Calculated properties

Calculations on the reaction Ni(CH2CHCH2)(Cp)* → Ni(CH2CHCH)(Cp)* + H* on Ni/Si-terminated NiSi(111) precovered with 5.2 Cl per nm² (slab area 1.16 × 10⁻¹⁴ cm² per cell) with r2SCAN+rVV10//rev-vdW-DF2 (remark: the same calculation in rev-vdW-DF2 missed its lab check on clean surfaces' barriers; the layer rearranges into a higher form than its reference, and a lower one may exist; the search may have missed a lower arrangement of the layer; the barrier may be too low, as DFT didn't follow the whole path; it binds differently on the clean surface) yield a coverage-induced shift of the transition-state energy from its clean-surface value, both relative to the gas phase of 0.78 eV. Calculations on SiH2I2* → SiH2I* + I* on the Si-terminated TaSi2(10-12) surface with 3.9 N(CH3)2/nm² preadsorbed (slab area 1.53 × 10⁻¹⁴ cm² per cell) with r2SCAN+rVV10//rev-vdW-DF2 (remark: the same calculation in rev-vdW-DF2 missed its lab check on clean surfaces' barriers; the layer rearranges into a higher form than its reference, and a lower one may exist; only an estimate, as no saddle converged; it binds differently on the clean surface) yield a coverage-induced shift of the transition-state energy from its clean-surface value, both relative to the gas phase of 1.40 eV. With rev-vdW-DF2, we obtain for the HCl* → Cl* + H* elementary step on the (110) facet of Mo3Si (Si termination, 8.9 C/nm² precoverage) (slab area 1.35 × 10⁻¹⁴ cm² per cell) (remark: this method missed its lab check on clean surfaces' barriers; the surface itself rearranges; may include a further rebuilding of the surface; the clean surface's value is doubtful) a coverage-induced shift of the transition-state energy from its clean-surface value, both relative to the gas phase of 0.13 eV. Calculations on the splitting of surface-bound Al(CH3)2Cl into adsorbed Al(CH3)2 and one chlorine adatom on the aluminum-terminated (110) face of Al3Ta precovered with 8.6 carbon atoms per square nanometer (slab area 1.4 × 10⁻¹⁴ cm² per cell) with rev-vdW-DF2 (remark: this method missed its lab check on clean surfaces' barriers; the layer has a lower arrangement that the search missed; the surface itself rearranges; may include a further rebuilding of the surface; the clean surface was searched harder than the layer; the clean surface's value is doubtful; further bonds break past the saddle) yield a coverage-induced shift of the transition-state energy from its clean-surface value, both relative to the gas phase of -1.54 eV. Calculations on the splitting of surface-bound N2O into surface-bound NO and N on the iridium (111) surface already carrying 1.9 ethylcyclopentadienyl ligands per square nanometer (slab area 1.61 × 10⁻¹⁴ cm² per cell) with RPBE//rev-vdW-DF2 (remark: the clean surface's cell may differ in width) yield a coverage-induced shift of the transition-state energy from its clean-surface value, both relative to the gas phase of 0.31 eV. Calculations on CH3CH2I(a) → CH3CHI(a) + H(a) on Ru(0001) precovered with 2.9 trimethylenemethane/nm² (1.02 nm² cell, tmm: trimethylenemethane) with RPBE//rev-vdW-DF2 (remark: it binds differently on the clean surface; the clean surface's value is doubtful; further bonds break past the saddle) yield a coverage-induced shift of the transition-state energy from its clean-surface value, both relative to the gas phase of 3.12 eV. Calculations on the dissociation of adsorbed Si3H8 into adsorbed SiH3SiHSiH3 and H on CH2CHCH2-precovered Co/Si-terminated CoSi(100) (3.4 CH2CHCH2/nm²) (slab area 1.17 × 10⁻¹⁴ cm² per cell) with rev-vdW-DF2 (remark: this method missed its lab check on clean surfaces' barriers; the layer rearranges into a higher form than its reference, and a lower one may exist; the clean surface's value is doubtful) yield a coverage-induced shift of the transition-state energy from its clean-surface value, both relative to the gas phase of 1.95 eV. Calculations on the reaction Rh(MeCp)(chd)* → Rh(MeCp)* + chd* on Rh(211) precovered with 1.7 (MeCp) per nm² (1.78 nm² cell, chd: 1,3-cyclohexadiene) with r2SCAN+rVV10//rev-vdW-DF2 (remark: the same calculation in rev-vdW-DF2 missed its lab check on clean surfaces' barriers; the layer has a lower arrangement that the search missed; DFT didn't follow the whole path; the slab's lower magnetic state isn't used; the clean surface's value is doubtful; it binds differently on the clean surface) yield a coverage-induced shift of the transition-state energy from its clean-surface value, both relative to the gas phase of 1.98 eV. With r2SCAN+rVV10//rev-vdW-DF2, we obtain for the reaction Ti(N(CH3)2)3(Cp)* → Ti(N(CH3)2)3* + (Cp)* on Si-terminated C54-TiSi2(111) precovered with 13.2 H per nm² (slab area 1.82 × 10⁻¹⁴ cm² per cell) (remark: the same calculation in rev-vdW-DF2 missed its lab check on clean surfaces' barriers; the surface itself rearranges; counts from the reactant's rearranged layer; the top may be too high, as its layer is in a higher form than the reactant's; the search may have missed a lower arrangement of the layer; may include a further rebuilding of the surface; it binds differently on the clean surface) a coverage-induced shift of the transition-state energy from its clean-surface value, both relative to the gas phase of 0.82 eV. Calculations on HCHO* → CH2* + O* on Mo(110) precovered with 10.7 F/nm² (slab area 1.12 × 10⁻¹⁴ cm² per cell) with optB88-vdW//rev-vdW-DF2 (remark: the same calculation in rev-vdW-DF2 missed its lab check on clean surfaces' barriers; the layer has a lower arrangement that the search missed; the layer rearranges into a higher form than its reference, and a lower one may exist) yield a coverage-induced shift of the transition-state energy from its clean-surface value, both relative to the gas phase of 0.38 eV. With r2SCAN+rVV10//rev-vdW-DF2, we obtain for the reaction IrCl(CO)3* + Al* → Ir(CO)3* + AlCl* on Al/Ir-terminated IrAl(110) precovered with 3.9 Al per nm² (slab area 1.02 × 10⁻¹⁴ cm² per cell) (remark: the same calculation in rev-vdW-DF2 missed its lab check on clean surfaces' barriers; only an estimate, as no saddle converged; the clean surface's cell may differ in width; the clean surface's value is doubtful; the top lies below the separated reactants or products) a coverage-induced shift of the transition-state energy from its clean-surface value, both relative to the gas phase of 0.52 eV. Calculations on TiCl4* + H* → TiCl3* + HCl* on Al-terminated Al3Ti(110) with a H precoverage of 17.1 per nm² (slab area 1.4 × 10⁻¹⁴ cm² per cell) with r2SCAN+rVV10//rev-vdW-DF2 (remark: the same calculation in rev-vdW-DF2 missed its lab check on clean surfaces' barriers; the barrier may be far too high, as the path may not begin at the reactant's lowest pose; the surface itself rearranges; the layer rearranges into a higher form than its reference, and a lower one may exist; the search may have missed a lower arrangement of the layer; it binds differently on the clean surface) yield a coverage-induced shift of the transition-state energy from its clean-surface value, both relative to the gas phase of 1.72 eV.